Compound; Space group; System; Functional; Remark; Result
single gas-phase pair of neutral Br and Sn atoms; -; state: lowest found, energy reference: free atoms; scalar-relativistic Hartree-Fock; not checked against measurements; "interatomic potential energy U(r) at r = 0.7 Å 878.2 eV; interatomic potential energy U(r) at r = 0.8 Å 538.0 eV; interatomic potential energy U(r) at r = 0.9 Å 330.2 eV; interatomic potential energy U(r) at r = 1 Å 207.8 eV; interatomic potential energy U(r) at r = 1.1 Å 134.8 eV; interatomic potential energy U(r) at r = 1.2 Å 89.66 eV"
clean copper (111) surface; -; ordered monolayer of the carboxylic acid C13H26O2 (R-COOH → RCOO* + ½ H2, R = dodecyl), surface density 5.21 molecules per nm², 2 in each cell; rev-vdW-DF2; -; "number of gauche defects in the tails 0 per cell; average number of molecule–surface bonds 2 per molecule; mean d(O_mol–Cu_surf) 2.01 Å"
antiparallel SnSe2 homobilayer switching from AbC AcB to AbC BaC stacking by interlayer sliding; -; layers pressed together at 1 GPa, registry given from bottom to top, anions as capital letters; optB86b-vdW; "not checked against measurements; sensitive to the choice of valence shells"; "energy per unit length of a shear soliton (FK model) 0.969 eV/nm; tensile domain wall energy γ_DW from the Frenkel-Kontorova model 1.570 eV/nm; tensile DW width (FK model) 4.02 nm"
the gas-phase dissociative ionization e⁻ + InMe(NCO) → In(NCO) + CH3⁺ + 2 e⁻; -; -; CCSD(T)//ωB97X-D3(BJ); not checked against measurements; thermodynamic threshold (T = 0 K) 10.39 eV
gaseous BH(AsH3); -; name: (arsine)hydridoboron; ωB97X-D3(BJ); "a ground state's spin is unsure; a species has a lower, rearranged form; the neutral has a lower form"; "zero point energy (ZPE) 0.927 eV; lowest harmonic frequency 251 1/cm; highest normal-mode frequency (harmonic) 2696 1/cm"
cubic CdLi2Pb; Fm-3m; crystal structure from r2SCAN; DFT (r2SCAN); -; average carrier speed at the Fermi level 11.3 ×10⁵ m/s
CO2 adsorbed on Si-terminated tetragonal MoSi2(112) precovered with 12.1 O per nm²; -; 1.24 nm² cell; rev-vdW-DF2; "this method missed its lab check on clean surfaces; the surface itself rearranges; the layer has a lower arrangement that the search missed; may include a further rebuilding of the surface"; energy of adsorption (negative = exothermic) -0.31 eV
low-cristobalite SiO2(101) surface with 4.9 F per 100 Å²; -; "etch step (*O)SiF3 + CHF3(g) → *OCHF2 + SiF4(g) (CHF3 breaking the last Si-O back bond; once the site has reacted with 2 HF), A_cell = 1.63 nm²"; r2SCAN+rVV10; so low a frequency is only rough; lower bound for the imaginary wavenumber at the transition state 102 1/cm
InGaZnO4 in the amorphous state; -; "O atom (bonded to 2 Ga and 1 Zn; 3.23 Å from the defect) at interstitial H (charge -1; as a hydroxyl; nearest metals Ga at 2.3 Å, Ga at 2.5 Å, Zn at 2.8 Å, In at 2.9 Å and In at 3.0 Å)"; DFT (r2SCAN); "not checked against measurements; a learned potential made the glass; it may ionize in a larger cell; metals trap two of the electrons, and in HSE06 such forms are almost never as stable as charge +1; includes a lasting rearrangement of the glass; without the cell's charged background, about 0.2 eV higher per unit of positive charge; with the core hole its sign may differ"; "initial-state O 1s core-level binding energy shift relative to the O average in the defect-free film 0.02 eV; initial-state ΔBE(O 1s) vs. the same atom without the defect 0.00 eV"
isolated slab with 12 metal-atom layers built from bulk P42/nmc ZrO2 in the (100) orientation; -; indexed with a = 3.6 Å, b = 3.6 Å, c = 5.2 Å, no adsorbates; r2SCAN on r2SCAN+rVV10 geometries; not checked against measurements; "E_surf (mean of both faces) 1.4 J/m2; energy difference E − E_m (m: bulk monoclinic P21/c phase) 347.4 meV per cation; bulk energy of the parent phase with respect to monoclinic P21/c bulk 79.8 meV per cation; magnitude of the vacuum potential step across the slab 0.01 eV"
HfSiO4 in the amorphous state; -; one Kr atom, at the minimum-energy site of one simulation cell, centre 3.32 Å from the closest atom of the guest-free glass, closest contact Kr···O = 3.38 Å; r2SCAN on r2SCAN+rVV10 geometries; "not checked against measurements; a learned potential made the glass"; dissolution energy (referenced to the free gas, negative if favorable) -0.09 eV
the reaction Ta(NH)F3* → TaF3* + NH* on N-terminated ε-TaN(10-11); -; -; harmonic transition-state theory on r2SCAN+rVV10//rev-vdW-DF2; "the same calculation in rev-vdW-DF2 missed its lab check on barriers; the saddle has no imaginary mode on a rigid slab"; "base-10 logarithm of the forward reaction rate constant in s⁻¹ at 200 °C 5.8; base-10 logarithm of the forward reaction rate constant in s⁻¹ at 300 °C 7.0; base-10 logarithm of the forward reaction rate constant in s⁻¹ at 400 °C 7.9; log10(k_rev/s⁻¹) at 300 °C, per site at unit coverages 7.8"
gas-phase dissociative ionization e⁻ + Si(NMe2)3(NEtMe) → Si(NMe2)2(NEtMe) + NMe2⁺ + 2 e⁻; -; -; r2SCAN-D4//ωB97X-D3(BJ); "not checked against measurements; a ground state's spin is unsure; the ion is taken intact, though it has a lower isomer"; thermodynamic threshold (T = 0 K) 12.44 eV
Ca in place of Hf at the 180° domain wall on (010) in polar orthorhombic (Pca21) Hf0.5Zr0.5O2; -; with the tetragonal pattern reversed and the polar layers in register, which is locally Pbca, cations ordered in planes that alternate along c, charge -2, defect at (0, 0, 0) of the non-polar parent's cell, one defect per 53 Å² of wall, wall moving with oxygen crossing the cation plane; r2SCAN+rVV10; not checked against measurements; pristine-wall migration barrier for the same area of wall 0.743 eV
h-BN; P63/mmc; As(i), chemical potentials referenced to the elemental phases; hybrid DFT (HSE06); "a lower state may be missing; not checked against measurements"; "defect formation energy ΔH_D,q (q = -1, E_F = E_V) 9.40 eV; defect formation energy ΔH_D,q (q = -2, E_F = E_V) 14.39 eV"
H-covered Si(001)-2×1; -; "reaction Si2H6(g) + H* → SiH3* + SiH4(g) (exchange with a surface group; the molecule's Si atom gives one of its own H atoms to the leaving group, and takes the surface's) at a surface Ge atom next to Si, 2.36 nm² cell"; RPBE//r2SCAN+rVV10; "not checked against measurements; a higher saddle may lie on the way"; "activation barrier relative to the adsorbed state 1.46 eV; energy of the transition state above the separated reactants 1.85 eV; reverse barrier from an intermediate 1.88 eV; E_a,overall incl. desorption (largest energy increase from any state to a later one) 1.85 eV"
adlayer of MeCp on Hf/N-terminated HfN(100); -; slab cell with a surface area of 1.03 nm²; rev-vdW-DF2; "not checked against measurements; a forced packing, past saturation; the program warned about an electronic state"; integral formation energy per adsorbate at 4.9 nm⁻², CH4(g)/H2(g) references 5.77 eV
bcc Mo; -; (Cu(Mo)–V(Mo)) defect complex, in the most stable geometry along its diffusion pathway; DFT (PBEsol); this method missed its lab check; "lowest principal elastic dipole moment (positive sign: defect expands the lattice) -16.4 eV; middle principal value of the elastic dipole tensor P_ij (positive = expands the crystal) -15.2 eV; highest principal component of the elastic dipole tensor, P_max (positive for expansion of the host) -15.2 eV"
one Au atom on free-standing pristine graphene, at 4% biaxial tension; -; -; r2SCAN+rVV10; not checked against measurements; trans-sheet penetration energy barrier measured from the as-landed position 9.14 eV
Ba-doped polar orthorhombic Hf0.5Zr0.5O2 (Pca2₁) with Ba on 3.12% of cation sites and charge-compensating vacancies on 1.56% of O sites; -; (111) layer biaxially strained by +2%, one Zr16Hf15BaO63 quasirandom cell, no configurational averaging; DFT (PBEsol); not checked against measurements; "a-axis lattice parameter 5.307 Å; b-axis lattice parameter 5.081 Å; lattice parameter c 5.113 Å"
the reaction Ni(CH2CCH2)(Cp)* → Ni(Cp)* + CH2CCH2* on Si-terminated NiSi2(111); -; -; optB88-vdW//rev-vdW-DF2; "the same calculation in rev-vdW-DF2 missed its lab check; the barrier may be far too high, as the path may not begin at the reactant's lowest pose"; intrinsic activation energy of the surface step, from the adsorbed reactant 0.60 eV
gas-phase dissociation GaMe(vinyl) → Ga(vinyl) + CH3; -; -; CCSD(T)//ωB97X-D3(BJ); not checked against measurements; bond dissociation energy at 0 K 1.35 eV
formation of Mo(NH3)Cl4* and Cl* from Mo(NH3)Cl5* on the Mo/N-terminated β-Mo2N(001) slab; -; -; harmonic transition-state theory on r2SCAN+rVV10//rev-vdW-DF2; "the same calculation in rev-vdW-DF2 missed its lab check on barriers; may include the slab's own magnetism; further bonds break past the saddle"; "base-10 logarithm of the forward reaction rate constant in s⁻¹ at 200 °C 3.0; base-10 logarithm of the forward reaction rate constant in s⁻¹ at 300 °C 4.7; base-10 logarithm of the forward reaction rate constant in s⁻¹ at 400 °C 5.9; log10(k_rev/s⁻¹) at 300 °C, per site at unit coverages -18.9"
the aqueous cleavage of the Zr-O bond of Zr(OH)3-OZr(OH)3 (a cluster model of ZrO2) by NH2OH (by its O); -; 3 further explicit waters, etchant at 1 mol/L, direct path with no adduct; ωB97M-V/SMD//B3LYP-D4; "this method missed its lab check; the metal has fewer neighbors than in many solids, so may react far more easily than its film; the metal may hold too few waters; ωB97M-V's barriers on metals are below measured ones; forms with a further bridge, which can be much lower, were left out"; "in vacuo electronic energy contribution to the free energy of activation at 25 °C 63.3 kJ mol⁻¹; contribution of implicit solvation to the free energy of activation at 25 °C -8.4 kJ mol⁻¹; ΔZPE term of the free-energy barrier ΔG‡ at 25 °C -3.1 kJ mol⁻¹; thermal enthalpy contribution to ΔG‡ at 25 °C 0.0 kJ mol⁻¹; entropic barrier −TΔS‡ at 25 °C -0.8 kJ mol⁻¹"